As1 Hf1 Ni1 in No. 62
functional: DFT-PBE
degree of current spin polarization (negative when minority-spin dominated): 0.0 %
ωp,max/ωp,mid: 1.3

B3 Ni1 Ti1 W2 in No. 12
functional: r²SCAN+rVV10
degree of current spin polarization (negative when minority-spin dominated): 0.0 %
√⟨v_F²⟩: 3.04 10⁵ m/s
smallest principal plasma frequency: 2.92 eV
resistivity × mean free path (ρλ): 16.1 10⁻¹⁶ Ω m²
resistivity–mean free path product along the most favorable axis: 14.3 10⁻¹⁶ Ω m²
ρ × λ (worst-case axis): 18.4 10⁻¹⁶ Ω m²

Au2 Bi2 Sr1 in No. 11
functional: DFT-PBE
degree of current spin polarization (negative when minority-spin dominated): 0.0 %
middle plasma frequency divided by the lowest: 2.2

Ir1 Lu2 Si1 Te1 in No. 160
functional: DFT (r2SCAN)
degree of current spin polarization (negative when minority-spin dominated): 0.0 %
smallest principal plasma frequency: 0.69 eV
plasma frequency maximized over polarization directions: 4.14 eV
resistivity × mean free path (ρλ): 24.0 10⁻¹⁶ Ω m²
resistivity–mean free path product along the most favorable axis: 16.3 10⁻¹⁶ Ω m²
ρ × λ (worst-case axis): 402.1 10⁻¹⁶ Ω m²

VW2B4 in Immm
functional: DFT (r2SCAN)
degree of current spin polarization (negative when minority-spin dominated): 0.0 %
smallest principal plasma frequency: 5.60 eV
plasma frequency maximized over polarization directions: 5.90 eV
average resistivity–mean free path product: 8.9 10⁻¹⁶ Ω m²
resistivity–mean free path product along the most favorable axis: 8.4 10⁻¹⁶ Ω m²
ρ × λ (worst-case axis): 9.3 10⁻¹⁶ Ω m²

Bi1 Nb1 S2 in No. 194
functional: DFT-PBEsol
degree of current spin polarization (negative when minority-spin dominated): 0.0 %

Cd5 Pt1 Y3 in No. 174
functional: DFT-PBEsol
degree of current spin polarization (negative when minority-spin dominated): 0.0 %

Cr1 Si1 Zr1 in No. 62
functional: DFT (r2SCAN)
degree of current spin polarization (negative when minority-spin dominated): 0.0 %
smallest principal plasma frequency: 1.35 eV
plasma frequency maximized over polarization directions: 4.28 eV
resistivity × mean free path (ρλ): 20.4 10⁻¹⁶ Ω m²
resistivity–mean free path product along the most favorable axis: 9.1 10⁻¹⁶ Ω m²
ρ × λ (worst-case axis): 59.1 10⁻¹⁶ Ω m²

Al4 C6 Zr3 in No. 166
functional: DFT (r2SCAN)
degree of current spin polarization (negative when minority-spin dominated): 0.0 %
smallest principal plasma frequency: 0.85 eV
plasma frequency maximized over polarization directions: 3.07 eV
resistivity × mean free path (ρλ): 38.2 10⁻¹⁶ Ω m²
resistivity–mean free path product along the most favorable axis: 26.8 10⁻¹⁶ Ω m²
ρ × λ (worst-case axis): 252.6 10⁻¹⁶ Ω m²

Hf2 Se2 Ta3 in No. 139
functional: DFT (r2SCAN)
degree of current spin polarization (negative when minority-spin dominated): 0.0 %
smallest principal plasma frequency: 1.90 eV
plasma frequency maximized over polarization directions: 4.54 eV
resistivity × mean free path (ρλ): 14.8 10⁻¹⁶ Ω m²
resistivity–mean free path product along the most favorable axis: 11.1 10⁻¹⁶ Ω m²
ρ × λ (worst-case axis): 45.6 10⁻¹⁶ Ω m²

BaCu6P2 in I4/mmm
functional: r²SCAN+rVV10
degree of current spin polarization (negative when minority-spin dominated): 0.0 %
√⟨v_F²⟩: 5.28 10⁵ m/s
smallest principal plasma frequency: 4.28 eV
resistivity × mean free path (ρλ): 13.5 10⁻¹⁶ Ω m²
resistivity–mean free path product along the most favorable axis: 12.9 10⁻¹⁶ Ω m²
ρ × λ (worst-case axis): 14.8 10⁻¹⁶ Ω m²

Be2 Mg1 Ni3 in No. 123
functional: DFT (r2SCAN)
degree of current spin polarization (negative when minority-spin dominated): 0.0 %

C1 Nb2 in No. 164
functional: r²SCAN+rVV10
degree of current spin polarization (negative when minority-spin dominated): 0.0 %
√⟨v_F²⟩: 4.51 10⁵ m/s
smallest principal plasma frequency: 3.02 eV
resistivity × mean free path (ρλ): 25.2 10⁻¹⁶ Ω m²
resistivity–mean free path product along the most favorable axis: 23.0 10⁻¹⁶ Ω m²
ρ × λ (worst-case axis): 26.5 10⁻¹⁶ Ω m²

In9 Th7 in No. 38
functional: DFT-PBE
degree of current spin polarization (negative when minority-spin dominated): 0.0 %

B2 Os1 Sc1 in No. 62
functional: DFT (r2SCAN)
degree of current spin polarization (negative when minority-spin dominated): 0.0 %
smallest principal plasma frequency: 1.93 eV
plasma frequency maximized over polarization directions: 2.18 eV
resistivity × mean free path (ρλ): 30.6 10⁻¹⁶ Ω m²
resistivity–mean free path product along the most favorable axis: 27.2 10⁻¹⁶ Ω m²
ρ × λ (worst-case axis): 33.8 10⁻¹⁶ Ω m²

Ni7 P4 in No. 215
functional: DFT-PBEsol
degree of current spin polarization (negative when minority-spin dominated): 0.0 %

ordered Hg0.25Zn0.75 in No. 194
functional: DFT (r2SCAN)
degree of current spin polarization (negative when minority-spin dominated): 0.0 %

Si1 Ta1 Ti2 in No. 82
functional: DFT (r2SCAN)
degree of current spin polarization (negative when minority-spin dominated): 0.0 %
smallest principal plasma frequency: 1.14 eV
plasma frequency maximized over polarization directions: 1.39 eV
resistivity × mean free path (ρλ): 55.8 10⁻¹⁶ Ω m²
resistivity–mean free path product along the most favorable axis: 44.3 10⁻¹⁶ Ω m²
ρ × λ (worst-case axis): 64.1 10⁻¹⁶ Ω m²

TaNbB4 in Pmmm
functional: DFT (r2SCAN)
degree of current spin polarization (negative when minority-spin dominated): 0.0 %
smallest principal plasma frequency: 8.15 eV
plasma frequency maximized over polarization directions: 8.59 eV
resistivity × mean free path (ρλ): 6.5 10⁻¹⁶ Ω m²
resistivity–mean free path product along the most favorable axis: 6.3 10⁻¹⁶ Ω m²
ρ × λ (worst-case axis): 6.7 10⁻¹⁶ Ω m²

Al11 Re4 in No. 2
functional: r²SCAN+rVV10
degree of current spin polarization (negative when minority-spin dominated): 0.0 %
√⟨v_F²⟩: 2.46 10⁵ m/s
smallest principal plasma frequency: 1.23 eV
resistivity × mean free path (ρλ): 44.3 10⁻¹⁶ Ω m²
resistivity–mean free path product along the most favorable axis: 35.9 10⁻¹⁶ Ω m²
ρ × λ (worst-case axis): 74.2 10⁻¹⁶ Ω m²

Br2 C4 Y3 in No. 12
functional: r²SCAN+rVV10
degree of current spin polarization (negative when minority-spin dominated): 0.0 %
√⟨v_F²⟩: 5.81 10⁵ m/s
smallest principal plasma frequency: 0.26 eV
resistivity × mean free path (ρλ): 28.8 10⁻¹⁶ Ω m²
resistivity–mean free path product along the most favorable axis: 17.2 10⁻¹⁶ Ω m²
plasma frequency maximized over polarization directions: 4.35 eV

Ca1 Pd5 in No. 191
functional: r²SCAN+rVV10
degree of current spin polarization (negative when minority-spin dominated): 0.0 %
√⟨v_F²⟩: 4.44 10⁵ m/s
smallest principal plasma frequency: 4.56 eV
resistivity × mean free path (ρλ): 9.6 10⁻¹⁶ Ω m²
resistivity–mean free path product along the most favorable axis: 6.7 10⁻¹⁶ Ω m²
ρ × λ (worst-case axis): 12.2 10⁻¹⁶ Ω m²

P3 Te4 Zr5 in No. 164
functional: r²SCAN+rVV10
degree of current spin polarization (negative when minority-spin dominated): 0.0 %
√⟨v_F²⟩: 5.36 10⁵ m/s
smallest principal plasma frequency: 0.74 eV
resistivity × mean free path (ρλ): 31.1 10⁻¹⁶ Ω m²
resistivity–mean free path product along the most favorable axis: 21.3 10⁻¹⁶ Ω m²
ρ × λ (worst-case axis): 386.0 10⁻¹⁶ Ω m²

LuNi2B in P6222
functional: DFT (r2SCAN)
degree of current spin polarization (negative when minority-spin dominated): 0.0 %
smallest principal plasma frequency: 1.58 eV
plasma frequency maximized over polarization directions: 2.25 eV
resistivity × mean free path (ρλ): 41.2 10⁻¹⁶ Ω m²
resistivity–mean free path product along the most favorable axis: 29.7 10⁻¹⁶ Ω m²
ρ × λ (worst-case axis): 51.1 10⁻¹⁶ Ω m²

Bi2 La3 Sb3 Zr1 in No. 193
functional: r²SCAN+rVV10
degree of current spin polarization (negative when minority-spin dominated): 0.0 %
√⟨v_F²⟩: 5.02 10⁵ m/s
smallest principal plasma frequency: 1.49 eV
resistivity × mean free path (ρλ): 38.2 10⁻¹⁶ Ω m²
resistivity–mean free path product along the most favorable axis: 19.2 10⁻¹⁶ Ω m²
ρ × λ (worst-case axis): 75.7 10⁻¹⁶ Ω m²

In1 S2 Ta1 in No. 187
functional: DFT (r2SCAN)
degree of current spin polarization (negative when minority-spin dominated): 0.0 %

K3 Ni2 P2 in No. 12
functional: r²SCAN+rVV10
degree of current spin polarization (negative when minority-spin dominated): 0.0 %
√⟨v_F²⟩: 3.55 10⁵ m/s
smallest principal plasma frequency: 0.20 eV
resistivity × mean free path (ρλ): 55.1 10⁻¹⁶ Ω m²
resistivity–mean free path product along the most favorable axis: 18.9 10⁻¹⁶ Ω m²
largest intraband plasma frequency: 3.36 eV

Pd1 S6 Ta2 in No. 12
functional: r²SCAN+rVV10
degree of current spin polarization (negative when minority-spin dominated): 0.0 %
√⟨v_F²⟩: 2.56 10⁵ m/s
smallest principal plasma frequency: 0.16 eV
resistivity × mean free path (ρλ): 227.5 10⁻¹⁶ Ω m²
resistivity–mean free path product along the most favorable axis: 91.7 10⁻¹⁶ Ω m²
largest intraband plasma frequency: 1.30 eV

H5 K2 Ni1 in No. 123
functional: r²SCAN+rVV10
degree of current spin polarization (negative when minority-spin dominated): 0.0 %
√⟨v_F²⟩: 6.39 10⁵ m/s
smallest principal plasma frequency: 0.79 eV
resistivity × mean free path (ρλ): 49.7 10⁻¹⁶ Ω m²
resistivity–mean free path product along the most favorable axis: 19.9 10⁻¹⁶ Ω m²
ρ × λ (worst-case axis): 195.7 10⁻¹⁶ Ω m²

Cl2 H1 Zr2 in No. 12
functional: DFT (r2SCAN)
degree of current spin polarization (negative when minority-spin dominated): 0.0 %
smallest principal plasma frequency: 0.49 eV
maximum ωp along any direction with the r2SCAN meta-GGA: 4.30 eV
resistivity × mean free path (ρλ): 26.4 10⁻¹⁶ Ω m²
resistivity–mean free path product along the most favorable axis: 14.0 10⁻¹⁶ Ω m²
ρ × λ (worst-case axis): 666.8 10⁻¹⁶ Ω m²

Cu2 Li1 Sn1 in No. 194
functional: r²SCAN+rVV10
degree of current spin polarization (negative when minority-spin dominated): 0.0 %
√⟨v_F²⟩: 10.02 10⁵ m/s
smallest principal plasma frequency: 6.03 eV
resistivity × mean free path (ρλ): 13.5 10⁻¹⁶ Ω m²
resistivity–mean free path product along the most favorable axis: 13.0 10⁻¹⁶ Ω m²
ρ × λ (worst-case axis): 13.8 10⁻¹⁶ Ω m²

As3 La1 Ni3 O1 Sr1 in No. 129
functional: DFT (r2SCAN)
degree of current spin polarization (negative when minority-spin dominated): 0.0 %
smallest principal plasma frequency: 0.30 eV
plasma frequency maximized over polarization directions: 4.72 eV
resistivity × mean free path (ρλ): 15.4 10⁻¹⁶ Ω m²
resistivity–mean free path product along the most favorable axis: 10.3 10⁻¹⁶ Ω m²
√⟨v_F²⟩: 4.48 10⁵ m/s